compound, symmetry, functional, remark, result
Sc₂Rh₄Ir₂C, #139, r²SCAN, -, σ_abs/V for a small spherical nanoparticle in water at λ = 400–700 nm 11 μm²/μm³; σ_abs/V for a small spherical nanoparticle in water at λ = 700–1350 nm 5.5 μm²/μm³
Ag2TeF6, P42/mnm, r2SCAN shifted to the HSE06 gap, -, zero-frequency electronic refractive index 1.74; optical permittivity ε_opt 3.01; index of refraction n for 589 nm light 1.78; long-wavelength Δn 0.028; birefringence at 589 nm 0.027; Abbe number 20
La5GaAl2, I4/mcm, r²SCAN, -, E_form -0.4 eV/atom
CaLa₂Ni₉, #160, r²SCAN, -, incompressibility 121 GPa
malayaite (CaSnSiO₅), -, HSE06, -, calculated minimum vertical gap between the valence and conduction bands 5.43 eV; calculated E_g (with SOC) 5.34 eV; calculated direct band gap with SOC 5.43 eV
Na₂PbPuCl₈, #10, r2SCAN+rVV10, -, m_e* at 18° from the (100) plane normal 17 m₀
Tm4PbPo4, C2/m, r2SCAN+rVV10, 4f levels left out, calculated band-gap energy 0.0 eV
Co₂VIn, #123, r²SCAN, -, average Bader volume of Co 13.8 Å^3; average Bader volume of V 10.0 Å^3; average Bader volume of In 16.8 Å^3
BaSi₂As₂, #105, r2SCAN+rVV10, -, m* of holes parallel to the (001) plane 0.29 m₀; hole effective mass along c 0.26 m₀
Mg14CdZnO16, P4/mmm, r²SCAN, -, E(VB) − E(VB−1) 0.41 eV
Ba₂Cu₂VF₁₂, #2, r2SCAN+U, -, Cu NQCC (absolute value) 108 MHz; Cu NQR frequency ν_NQR (highest line) 61.0 MHz; vanadium electric field gradient (V_zz) 6.88 ×10²¹ V/m²; quadrupole asymmetry parameter for vanadium 0.41; V NQCC (absolute value) 8.65 MHz; V NQR frequency ν_NQR (highest line) 1.82 MHz
Zr2CN, R-3m, r²SCAN, -, avg. Bader charge (Zr) 2.03 e; avg. Bader charge (C) -2.15 e; avg. Bader charge (N) -1.90 e
Ac₂NiCoO₆, #148, r2SCAN+U, -, magnitude of m_s(Ni) with SOC 1.52 Bohr magnetons; magnitude of m_s(Co) with SOC 1.52 Bohr magnetons; total m_s (with SOC) 3.00 μB per formula unit
Ba₃PdAu₃, #44, r²SCAN, -, reflectance (λ = 450 nm) 36 %; reflectance (λ = 550 nm) 42 %; reflectance (λ = 633 nm) 42 %; reflectance (λ = 650 nm) 42 %
Cs₁₂O₃Cl₅, #189, r2SCAN+rVV10, -, avg. Bader charge (Cs) 0.75 e; avg. Bader charge (O) -1.46 e; avg. Bader charge (Cl) -0.87 e
CaSeO3, P21/c, r2SCAN + SOC, -, VB spin splitting 0.00 meV; linear-in-k valence-band spin-splitting parameter 0.00 eV Å; conduction band spin-splitting energy 0.00 meV; spin-splitting coefficient α for conduction electrons 0.00 eV Å
SrCa2MoO6, P21/c, r²SCAN, -, energy above the convex hull 84 meV/atom; atomization energy per atom 5.73 eV/atom; mass per unit volume 4.38 g cm⁻³
MnCo₂, #65, r²SCAN, -, reflectance (λ = 450 nm) 51 %; reflectance (λ = 550 nm) 53 %; reflectance (λ = 633 nm) 58 %; reflectance (λ = 650 nm) 59 %
Ba₂CePoO₆, #148, r²SCAN, -, energy above the convex hull 0.0 meV/atom; atomization energy per atom 5.43 eV/atom; mass per unit volume 7.00 g cm⁻³; formation energy per atom including spin-orbit coupling -2.631 eV/atom
NpSeI, #59, r2SCAN+rVV10 shifted to the HSE06 gap, -, "n (E ∥ a, λ = 589 nm) 2.95; n_b(589 nm) 2.67; refractive index for 589 nm light polarised parallel to the c-axis 2.35"
Ba3As2P, P-62m, r2SCAN+rVV10, -, density of states effective mass for electrons 0.45 m₀; effective DOS N_c (T = 300 K) 7.6e+18 per cm³; energy separation to the next conduction band 0.61 eV; m_h* 1.5 m₀; m_dh* 2.2 m₀; effective density of states in the valence band at 300 K 8.2e+19 per cm³
Pr₃CoGe₂, #62, r²SCAN, -, μ_Co (excl. 4f moments) 1.43 Bohr magnetons
NaHg₂O₂Cl, #180, r2SCAN + SOC, -, VB spin splitting 7 meV; linear-in-k valence-band spin-splitting parameter 0.13 eV Å; conduction band spin-splitting energy 0.00 meV
CoZr₄S₈, #12, HSE06, -, calculated band-gap energy 0.0 eV